Calculated properties

Task: estimate the DFT-r2SCAN result for Ni2InAl (P63/mmc).
Answer: nearest-neighbour Ni–Al distance 2.43 Å and nearest-neighbour Ni–In distance 2.63 Å

Task: estimate the DFT-r2SCAN result for In1 La1 (Cmcm, No. 63).
Answer: Bader partial charge averaged over La sites 1.10 e and Bader partial charge averaged over In sites -1.10 e

Q: What does DFT-r2SCAN give for Ca1 Si1 Zn1 (Pnma, No. 62)?
A: The partial DOS of Ca 3d states at EF per eV and Ca atom is 0.14, the partial DOS of Zn 3d states at EF per eV and Zn atom is 0.005 and the partial DOS of Si 3p states at EF per eV and Si atom is 0.14.

Q: What does DFT-r2SCAN give for F6 Na1 Te1 Tl1 (P3̄1c, No. 163)?
A: The electron DOS effective mass is 5.6 mₑ, the conduction-band effective DOS at 300 K is 3.3e+20 cm^-3, the energy difference between the first and second conduction bands is 0.00 eV, the mh is 1.4 mₑ, the density of states effective mass of holes is 1.4 mₑ and the effective density of states in the valence band at 300 K is 4.1e+19 cm^-3.

Task: estimate the r2SCAN+rVV10 result for La4BiPTe2 (P2/m).
Answer: elastic constant C11 102 GPa, elastic constant C12 31.6 GPa, elastic constant C13 48.3 GPa, elastic constant C22 105 GPa, elastic constant C23 48.2 GPa and elastic constant C33 89.8 GPa

Q: What does DFT-r2SCAN give for CmRuCu (Imma, No. 74)?
A: The enthalpy of formation is -0.22 eV atom⁻¹.

Q: What does r2SCAN+U give for CaTiF5 (C2/c)?
A: The electron DOS effective mass is 7.2 mₑ, the conduction-band effective DOS at 300 K is 4.8e+20 cm^-3, the gap to the next-higher conduction band in the same spin channel is 0.18 eV, the energy of the opposite-spin conduction band minimum above the CBM is 0.67 eV, the mh is 21 mₑ and the density of states effective mass of holes is 16 mₑ.

Q: What does DFT-r2SCAN give for Y6PtAs2S3 (C2/m)?
A: The elastic constant C44 is 75.4 GPa, the elastic constant C55 is 36.7 GPa, the elastic constant C66 is 39.4 GPa, the elastic constant C15 is 11.6 GPa, the elastic constant C25 is -8.1 GPa and the elastic constant C35 is -5.4 GPa.

Task: estimate the DFT-r2SCAN result for Ag5 Au6 Zn1 (C2/m, No. 12).
Answer: ratio of absorption cross-section to particle volume for a small sphere suspended in water at wavelengths of 400 to 700 nm 39 μm²/μm³ and ratio of absorption cross-section to particle volume for a small sphere suspended in water at wavelengths of 700 to 1350 nm 0.73 μm²/μm³

Task: estimate the DFT-r2SCAN result for Ca8Rh2Ga (Cm).
Answer: Bader partial charge averaged over Ca sites 1.14 e, Bader partial charge averaged over Rh sites -3.24 e and Bader partial charge averaged over Ga sites -2.64 e

Q: What does DFT-r2SCAN give for Ba3Ag3Ga (C2/m)?
A: The barium 5p occupation number per atom is 6.0, the EF-referenced center of mass of the occupied Ba 5p partial DOS is -14.38 eV, the silver 4d occupation number per atom is 9.9, the EF-referenced center of mass of the occupied Ag 4d partial DOS is -4.98 eV, the gallium 4s occupation number per atom is 1.6 and the EF-referenced center of mass of the occupied Ga 4s partial DOS is -5.98 eV.

Task: estimate the r2SCAN+rVV10 result for Li1 Rb1 Se3 Ti1 (C2/c, No. 15).
Answer: electron DOS effective mass 2.5 mₑ, conduction-band effective DOS at 300 K 9.8e+19 cm^-3, energy difference between the first and second conduction bands 0.44 eV, mh 0.55 mₑ, density of states effective mass of holes 0.66 mₑ and effective density of states in the valence band at 300 K 1.4e+19 cm^-3